Calculated properties

HSE06 predicts that Sr2ZrPbO6 (P21/c) (remark: doubtful: it includes the strain energy of another functional's geometry) has a mixing enthalpy with respect to Pnma SrZrO3 and Pnma SrPbO3 of -0.394 meV/atom.